According to r2SCAN, monoclinic Hf2CoNi (P21/m) has a mean bond length at the Ni site for 9-fold coordination of 2.651 Å.